DFT results

monoclinic MgMnGe2N4 in Cm, #8 / SevenNet-0 (machine-learned potential) / formation energy: -0.09 eV per atom
SnAs2S2Te2 in I-4m2 / GGA-PBE / formation energy: 0.13 eV per atom
In2Si2O7 in C2/m / GGA-PBE (remark: doubtful: it includes the strain energy of another functional's geometry) / formation energy: -2.20 eV per atom
orthorhombic LaTaO4 / GGA-PBEsol (remark: doubtful: it includes the strain energy of another functional's geometry) / formation energy: -3.40 eV per atom
orthorhombic In4BP4As in Imm2, #44 / GGA-PBEsol (remark: doubtful: it includes the strain energy of another functional's geometry) / formation energy: 0.02 eV per atom
orthorhombic BaSbBr in Fmmm, #69 / GGA-PBE / formation energy: -1.25 eV per atom
CoCu in P-6m2 / GGA-PBEsol / formation energy: 0.16 eV per atom
monoclinic IrPt3Si4 in Pm, #6 / TPSS (remark: doubtful: it includes the strain energy of another functional's geometry) / formation energy: -0.68 eV per atom
monoclinic ScInAlN3 in Cm, #8 / RPBE (remark: doubtful: it includes the strain energy of another functional's geometry) / formation energy: -0.79 eV per atom
MgLaLuSe4 in I4mm / vdW-DF-C09 (remark: doubtful: it includes the strain energy of another functional's geometry) / formation energy: -1.48 eV per atom
cubic Hg3Sb2 in Pn-3m, #224 / r²SCAN / formation energy: 0.25 eV per atom
tetragonal RbBr2Cl in P4/mmm, #123 / RPBE (remark: doubtful: it includes the strain energy of another functional's geometry) / formation energy: -0.98 eV per atom